Calculated properties

Compound; Space group; Case; Method; Remark; Surface formation energy [J/m2]
Ni2GeSi; Pmc2_1; (010) face, 16.9 Å film; DFT-r2SCAN; -; 2.17
GaHf6P2; P-62m; (10-10) face, 18.5 Å film; DFT-HSE06; doubtful: it includes the strain energy of another functional's geometry; 1.92